Simulation summary

When a (11-20)-oriented surface of Mg2CdZn2Se5 (R3m) (slab thickness = 6.2 Å) is calculated with HSE06, the calculated min. direct gap is 2.961 eV.